Calculated properties

Compound  System  Theory  Remark  Result
amorphous gallium-zinc oxide (5:1 Ga:Zn)  Ga atom (bonded to 5 O at 1.82 to 2.06 Å), non-defective cell, melt-quench realization 8  LAK on r2SCAN geometries  such values missed their lab check; a learned potential made the glass  quadrupole coupling C_Q of ⁷¹Ga 14.7 MHz
amorphous In-Ga oxide (In:Ga = 1:2)  Ga atom (bonded to 4 O at 1.82 to 1.87 Å), defect-free, quenched sample 8  r2SCAN with semicore states  such values missed their lab check; a learned potential made the glass; the sign means little, as η is near 1  quadrupole coupling C_Q of ⁷¹Ga -10.0 MHz
amorphous oxide with a metal composition of In:Ga:Zn = 2:1:3  Ga atom (neighbours O at 1.82, 1.82, 1.87 and 1.91 Å; nearest metal Ga at 2.89 Å; 2.25 Å from the defect) at interstitial H (charge +1; as a hydroxyl; nearest metals Ga at 2.2 Å, Zn at 2.4 Å, Zn at 2.6 Å, Ga at 2.9 Å and In at 2.9 Å)  LAK on r2SCAN geometries  such values missed their lab check; a learned potential made the glass  quadrupole coupling C_Q of ⁷¹Ga -20.3 MHz; field-gradient asymmetry η 0.24
amorphous indium-gallium oxide (1:5 In:Ga)  Ga atom (with a share of the trapped electrons; neighbours O at 1.89, 1.90 and 1.92 Å; nearest metal In at 2.66 Å; 1.52 Å from the defect) at an O vacancy (charge 0; the missing O was bonded to 1 In and 2 Ga; nearest metals Ga at 1.5 Å, In at 1.8 Å, Ga at 2.3 Å, Ga at 3.2 Å and Ga at 3.4 Å)  r2SCAN  such values missed their lab check; a learned potential made the glass  quadrupole coupling C_Q of ⁷¹Ga 21.9 MHz; field-gradient asymmetry η 0.71
Ga$_2$O$_3$ in the amorphous phase  Ga atom (bonded to 5 O at 1.88 to 1.96 Å), non-defective cell, melt-quench realization 6  r2SCAN with semicore states  such values missed their lab check; a learned potential made the glass  quadrupole coupling C_Q of ⁷¹Ga 21.0 MHz
amorphous Ga-Zn oxide (Ga:Zn = 2:1)  Ga atom (bonded to 4 O; 2.00 Å from the defect) at an O vacancy (charge +2; the missing O was bonded to 2 Ga and 1 Zn; nearest metals Ga at 2.0 Å, Ga at 2.3 Å, Zn at 2.5 Å, Ga at 3.1 Å and Ga at 3.4 Å)  HSE06 on r2SCAN geometries  such values missed their lab check; a learned potential made the glass; includes a lasting rearrangement of the glass  quadrupole coupling C_Q of ⁷¹Ga 22.0 MHz
amorphous indium-gallium oxide (2:1 In:Ga)  Ga atom (bonded to 6 O at 1.93 to 2.30 Å), non-defective cell, melt-quench realization 8  r2SCAN with semicore states  such values missed their lab check; a learned potential made the glass  quadrupole coupling C_Q of ⁷¹Ga 22.6 MHz
amorphous gallium-zinc oxide (1:2 Ga:Zn)  Ga atom (bonded to 4 O; 3.62 Å from the defect) at an O vacancy holding two H (charge 0; as two H on metals; the missing O was bonded to 4 Zn; nearest metals Zn at 1.6 Å, Zn at 1.8 Å, Zn at 2.3 Å, Zn at 2.6 Å and Zn at 3.4 Å)  HSE06 on r2SCAN geometries  such values missed their lab check; a learned potential made the glass  quadrupole coupling C_Q of ⁷¹Ga -13.7 MHz
amorphous oxide with a metal composition of In:Ga:Zn = 1:4:1  Ga atom (bonded to 4 O; 2.69 Å from the defect) at interstitial H (charge -1; as a hydroxyl; nearest metals Ga at 2.3 Å, Ga at 2.4 Å, Ga at 2.6 Å, Ga at 2.7 Å and Ga at 2.8 Å)  LAK on r2SCAN geometries  such values missed their lab check; a learned potential made the glass; metals trap two of the electrons, and in HSE06 such forms are almost never as stable as charge +1; includes a lasting rearrangement of the glass  quadrupole coupling C_Q of ⁷¹Ga 18.5 MHz
amorphous Ga-Zn oxide (Ga:Zn = 1:1)  Ga atom (bonded to 4 O; to 5 O without the defect; 3.58 Å from the defect) at an O vacancy holding one H (charge +1; as H on metal; the missing O was bonded to 1 Ga and 3 Zn; nearest metals Zn at 1.7 Å, Zn at 2.0 Å, Ga at 2.1 Å, Zn at 2.9 Å and Ga at 3.4 Å)  HSE06 on r2SCAN geometries  such values missed their lab check; a learned potential made the glass  quadrupole coupling C_Q of ⁷¹Ga -22.2 MHz
amorphous In-Ga-Zn oxide (In:Ga:Zn = 2:3:1)  Ga atom (neighbours O at 1.82, 1.83, 1.84 and 1.88 Å; nearest metal Ga at 3.04 Å; 2.37 Å from the defect) at interstitial H (charge +1; as a hydroxyl; nearest metals Ga at 2.4 Å, In at 2.5 Å, Ga at 2.5 Å, Ga at 2.8 Å and Ga at 3.0 Å)  r2SCAN  such values missed their lab check; a learned potential made the glass; includes a lasting rearrangement of the glass  quadrupole coupling C_Q of ⁷¹Ga 12.8 MHz; field-gradient asymmetry η 0.48
amorphous oxide with a metal composition of In:Ga:Zn = 3:2:1  Ga atom (with a share of the trapped electrons; neighbours O at 1.88, 1.89 and 1.98 Å; nearest metal Ga at 2.60 Å; 1.68 Å from the defect) at an O vacancy (charge 0; the missing O was bonded to 1 In and 2 Ga; nearest metals Ga at 1.5 Å, Ga at 1.7 Å, In at 2.7 Å, Ga at 3.3 Å and Zn at 3.6 Å)  LAK on r2SCAN geometries  such values missed their lab check; a learned potential made the glass  quadrupole coupling C_Q of ⁷¹Ga 23.4 MHz; field-gradient asymmetry η 0.15
amorphous oxide with a metal composition of In:Ga:Zn = 4:2:3  Ga atom (bonded to 5 O; to 4 O without the defect; 3.51 Å from the defect) at an O vacancy (charge 0; the missing O was bonded to 2 In and 1 Zn; nearest metals In at 1.8 Å, Zn at 2.0 Å, In at 2.1 Å, In at 3.5 Å and Ga at 3.5 Å)  HSE06 on r2SCAN geometries  such values missed their lab check; a learned potential made the glass  quadrupole coupling C_Q of ⁷¹Ga -18.1 MHz
amorphous In-Ga-Zn oxide (In:Ga:Zn = 1:3:6)  Ga atom (bonded to 4 O at 1.82 to 1.91 Å), defect-free, quenched sample 8  LAK on r2SCAN geometries  such values missed their lab check; a learned potential made the glass  quadrupole coupling C_Q of ⁷¹Ga 16.1 MHz
amorphous indium-gallium oxide (1:1 In:Ga)  Ga atom (bonded to 4 O at 1.83 to 1.89 Å), non-defective cell, melt-quench realization 5  r2SCAN with semicore states  such values missed their lab check; a learned potential made the glass; the sign means little, as η is near 1  quadrupole coupling C_Q of ⁷¹Ga 13.0 MHz
amorphous oxide with a metal composition of In:Ga:Zn = 1:3:2  Ga atom (bonded to 4 O; 3.85 Å from the defect) at an O vacancy (charge 0; the missing O was bonded to 2 In and 2 Zn; nearest metals Zn at 1.4 Å, In at 1.8 Å, Zn at 2.3 Å, In at 3.1 Å and Zn at 3.2 Å)  r2SCAN  such values missed their lab check; a learned potential made the glass  quadrupole coupling C_Q of ⁷¹Ga 10.4 MHz; field-gradient asymmetry η 0.87
amorphous InGaZnO4  Ga atom (bonded to 4 O; 3.30 Å from the defect) at an O vacancy holding one H (charge -1; as H on metal; the missing O was bonded to 2 In, 1 Ga and 1 Zn; nearest metals In at 1.8 Å, Zn at 1.9 Å, Ga at 2.3 Å, In at 2.6 Å and Zn at 3.0 Å)  LAK on r2SCAN geometries  such values missed their lab check; a learned potential made the glass; it may ionize in a larger cell; metals trap two of the electrons, and in HSE06 such forms are almost never as stable as charge +1; the sign means little, as η is near 1  quadrupole coupling C_Q of ⁷¹Ga -21.5 MHz
amorphous indium-gallium oxide (3:1 In:Ga)  Ga atom (neighbours O at 1.81, 1.87 and 1.87 Å; H at 1.56 Å; nearest metal Ga at 3.04 Å; 1.56 Å from the defect) at an O vacancy holding one H (charge -1; as H on metal; the missing O was bonded to 2 In and 2 Ga; nearest metals Ga at 1.8 Å, In at 2.3 Å, In at 2.6 Å, Ga at 3.4 Å and Ga at 3.5 Å)  HSE06 on r2SCAN geometries  such values missed their lab check; a learned potential made the glass; the structure isn't a minimum in HSE06; it may ionize in a larger cell; metals trap two of the electrons, and in HSE06 such forms are almost never as stable as charge +1; includes a lasting rearrangement of the glass  quadrupole coupling C_Q of ⁷¹Ga 20.6 MHz; field-gradient asymmetry η 0.68
amorphous In-Ga-Zn oxide (In:Ga:Zn = 3:1:1)  Ga atom (bonded to 5 O; to 4 O without the defect; 3.27 Å from the defect) at an O vacancy with one H 3.9 Å away (charge -1; as H on metal; the missing O was bonded to 2 In and 1 Zn; the metals nearest to the vacant site are Ga at 1.1 Å, Zn at 1.8 Å, Zn at 2.0 Å, In at 3.3 Å and Zn at 3.4 Å)  LAK on r2SCAN geometries  such values missed their lab check; a learned potential made the glass; it may ionize in a larger cell; metals trap two of the electrons, and in HSE06 such forms are almost never as stable as charge +1  quadrupole coupling C_Q of ⁷¹Ga 25.1 MHz
amorphous In-Ga-Zn oxide (In:Ga:Zn = 4:1:1)  Ga atom (bonded to 4 O at 1.83 to 1.88 Å), defect-free, quenched sample 7  r2SCAN with semicore states  such values missed their lab check; a learned potential made the glass  quadrupole coupling C_Q of ⁷¹Ga 12.7 MHz
amorphous oxide with a metal composition of In:Ga:Zn = 3:1:2  Ga atom (bonded to 4 O; 3.51 Å from the defect) at an O vacancy (charge +2; the missing O was bonded to 4 In; nearest metals In at 2.3 Å, In at 2.4 Å, In at 2.5 Å, In at 2.6 Å and Ga at 3.5 Å)  HSE06 on r2SCAN geometries  such values missed their lab check; a learned potential made the glass; the sign means little, as η is near 1  quadrupole coupling C_Q of ⁷¹Ga -15.7 MHz